First-principles data

According to r2SCAN+rVV10, the reaction OctPO3H2* → OctPO3H2 at a full inhibitor layer of octylphosphonic acid (bound by OctPO3H2 + OH* → PC8H17O3* + H* + H2O; 5.0 per nm²) on amorphous HfO2 with 6.7 OH/nm² (1.19 nm² supercell) (remark: this method missed its lab check on layers' densities and losses; from a constrained structure, not a true saddle; one patch of a glass that a learned potential made) has an energy barrier of 0.48 eV.